Computed values

Crystal & Symmetry & Functional & Result \\
\hline
Ba2HfTcO6 & Fm-3m & r2SCAN shifted to the HSE06 gap & direct absorption coefficient at 589 nm 0.00 per μm; ideal solar cell efficiency η (thickness L = 0.5 μm, direct absorption) 1.9 % \\
C18H14N2O4 & P-1 & r2SCAN+rVV10 shifted to the HSE06 gap & n(0) 1.84; ε∞ 3.39; 589 nm refractive index 1.90; birefringence Δn at long wavelengths 0.547; birefringence at 589 nm 0.628; Abbe number Vd 18 \\
ordered Ta0.5Nb0.5 & P21/m & DFT-r2SCAN & closest Ta–Nb contact distance 2.83 Å \\
Ca2Cu5Ga4 & Fmmm & DFT-r2SCAN & Re εr at 633 nm wavelength -8.0; imaginary dielectric function ε2(633 nm) 16 \\